Simulation summary

Within MACE-MPA-0 (machine-learned potential), substitutional cadmium on the zinc site (Cd_Zn) in chalcopyrite zinc silicon arsenide (on 1 of 8 sublattice sites) is found to have a ΔE_sub of 0.41 eV. Within r2SCAN+SOC, Au substituting for Pt in Pt2Ag (space group I4/mmm) (1 in 18) (remark: doubtful: it includes the strain energy of another functional's geometry) is found to have a ΔE_sub of 0.01 eV. Substitutional silver on the zinc site (Ag_Zn) (site 1 of 3) in CaZn11 (space group I41/amd) (on 1 of 22 sublattice sites) was studied in r2SCAN meta-GGA, where its ΔE_sub equals -0.19 eV. Substitutional antimony on the aluminum site (Sb_Al) (site 1 of 3) in h-TiAl2 (on 1 of 24 sublattice sites) was studied in DFT-LDA (remark: doubtful: it includes the strain energy of another functional's geometry), where its ΔE_sub equals 0.97 eV. Substitutional sodium on the zirconium site (Na_Zr) in B33 ZrAl (on 1 of 12 sublattice sites) was studied in r2SCAN meta-GGA, where its ΔE_sub equals 2.57 eV. Within HSE06 hybrid DFT, substitutional chlorine on the selenium site (Cl_Se) (next to 1 Si and 1 Sn) in SnGe2SiSe8 (space group P2) (on 1 of 16 sublattice sites) is found to have a ΔE_sub of 0.02 eV. Within mBEEF, Cl substituting for Sb in AlSb (space group F-43m) (1 in 16) (remark: doubtful: it includes the strain energy of another functional's geometry) is found to have a ΔE_sub of 2.02 eV. Within HSE06 hybrid DFT, substitutional rhodium on the strontium site (Rh_Sr) in tetragonal STO (space group I4/mcm) (on 1 of 8 sublattice sites) is found to have a ΔE_sub of 8.04 eV. Within vdW-DF-cx, substitutional antimony on the tellurium site (Sb_Te) (site 1 of 5) in Ge8S3Te5 (space group Pm) (on 1 of 10 sublattice sites) (remark: doubtful: it includes the strain energy of another functional's geometry) is found to have a ΔE_sub of 0.67 eV. Within GGA-PBEsol, substitutional sulfur on the bromine site (S_Br) in europium hydride bromide (EuHBr) (space group P4/nmm) (on 1 of 8 sublattice sites) is found to have a ΔE_sub of -0.06 eV. Substitutional indium on the germanium site (In_Ge) in natisite-type Na2TiGeO5 (on 1 of 4 sublattice sites) was studied in r2SCAN+D3(BJ)-ATM, where its ΔE_sub equals 3.71 eV. Within GGA-PBEsol, Zr substituting for Ti in TiGeSe6 (space group P-1) (1 in 4) (remark: doubtful: it includes the strain energy of another functional's geometry) is found to have a ΔE_sub of -0.50 eV. Within GGA-PBEsol, Li substituting for Cu in Pt7Cu (space group Fm-3m) (1 in 4) is found to have a ΔE_sub of -1.34 eV. Within HSE06 hybrid DFT, substitutional scandium on the lanthanum site (Sc_La) in LaCuO3 (space group R-3c) (on 1 of 8 sublattice sites) (remark: doubtful: it includes the strain energy of another functional's geometry) is found to have a ΔE_sub of 1.30 eV. Substitutional antimony on the silicon site (Sb_Si) in Y3Ag3Si2Ge (space group P31m) (on 1 of 6 sublattice sites) was studied in vdW-DF-C09 (remark: doubtful: it includes the strain energy of another functional's geometry), where its ΔE_sub equals -0.01 eV. Within r2SCAN meta-GGA, substitutional lutetium on the bismuth site (Lu_Bi) in rhombohedral bismuth ferrite (on 1 of 8 sublattice sites) is found to have a ΔE_sub of -5.99 eV. Nb substituting for Ti (next to 8 Ru) in Ti4MoRu3 (space group P4/mmm) (1 in 16) was studied in GGA-PBEsol, where its ΔE_sub equals 0.79 eV. Within r2SCAN meta-GGA, substitutional germanium on the gallium site (Ge_Ga) in chalcopyrite copper gallium telluride (space group I-42d) (on 1 of 8 sublattice sites) is found to have a ΔE_sub of 1.49 eV. Within DFT-LDA, substitutional lead on the bismuth site (Pb_Bi) (8-fold site) in MgLa3Bi5 (space group P63/mcm) (on 1 of 20 sublattice sites) (remark: doubtful: it includes the strain energy of another functional's geometry) is found to have a ΔE_sub of 0.46 eV. Substitutional vanadium on the niobium site in Nb3Ga2C (space group P4132) (on 1 of 12 sublattice sites) was studied in r2SCAN+D3(BJ), where its ΔE_sub equals 0.32 eV. Substitutional nickel on the platinum site (Ni_Pt) in MgPt2Zn2Ga2 (space group R-3m) (on 1 of 8 sublattice sites) was studied in r2SCAN meta-GGA, where its ΔE_sub equals 1.19 eV. Substitutional manganese on the niobium site (Mn_Nb) (site 1 of 2) in Nb3Ni5Sb5 (space group C2) (on 1 of 6 sublattice sites) was studied in GGA-PBEsol (remark: doubtful: it relaxed to a cell whose proportions differ from the given one's by over 8%), where its ΔE_sub equals 1.66 eV. Within r2SCAN+rVV10, substitutional indium on the bismuth site (In_Bi) in bismuth oxyselenide (Bi2O2Se) (space group I4/mmm) (on 1 of 10 sublattice sites) is found to have a ΔE_sub of -0.34 eV. Within rev-vdW-DF2, substitutional cadmium on the mercury site (Cd_Hg) (9-fold site) in CsHg (space group P-1) (on 1 of 16 sublattice sites) (remark: doubtful: it includes the strain energy of another functional's geometry) is found to have a ΔE_sub of 0.36 eV.